Q: What does HSE06 give for Ir_Al in sapphire (alumina) (neutral charge state)?
A: The interatomic separation r(Ir-O) for the 6 O atoms closest to Ir is 2.02 Å and the Ir–O stretching force constant for the 6 nearest O neighbors is 15.1 eV/Å².